DFT results

compound, system, method, remark, Morse-corrected vibrational frequency [1/cm]
OH-terminated amorphous HfO₂ (6.7 OH nm⁻²), "band of the O-H stretch of hydrogen-bonded OH bonded to two Hf (one mode per cell) at the reacting site before the step O-H* + MoO2Cl2 → O-MoO2Cl* + HCl, supercell cross-section 1.2 nm²", r2SCAN+rVV10, "such values missed their lab check in r2SCAN+rVV10; one small patch, and a learned potential made the glass; rough for a hydrogen-bonded group", 3313
low-cristobalite SiO₂(101) (single-silanol coverage: 4.9 nm⁻²), "band of the O-H stretch of hydrogen-bonded OH bonded to Si (one mode per cell) at the reacting site after the step O-HfCl3* + tBuOH → O-HfCl2(OtBu)* + HCl (earlier: HfCl4 binds at O-H and loses Cl as HCl), supercell cross-section 1.6 nm²", r2SCAN+rVV10, such values missed their lab check in r2SCAN+rVV10; the product may have lower forms; rough for a hydrogen-bonded group, 3048
OH-terminated amorphous InGaZnO₄ (6.9 OH nm⁻²), "band of the O-H stretch of hydrogen-bonded OH bonded to Ga and In (the lower in wavenumber of 2 such; one mode per cell) at the reacting site before the step O-H* + O-SiH2(NEt2)* → (O)2SiH2* + HNEt2 (earlier: SiH2(NEt2)2 binds at O-H and loses NEt2 as HNEt2), supercell cross-section 1.2 nm²", r2SCAN+rVV10, "such values missed their lab check in r2SCAN+rVV10; one small patch, and a learned potential made the glass; rough for a hydrogen-bonded group", 2969
(0001) face of beta-Si₃N₄ carrying 6.0 NH₂ sites and 6.0 NH sites per nm², "band of the antisymmetric N-H stretch of weakly hydrogen-bonded NH2 bonded to Si (6 modes per cell) at the reacting site before the step N-H* + HfBr4 → N-HfBr3* + HBr, supercell cross-section 1.5 nm²", r2SCAN+rVV10, such values missed their lab check in r2SCAN+rVV10; rough for a hydrogen-bonded group, 3442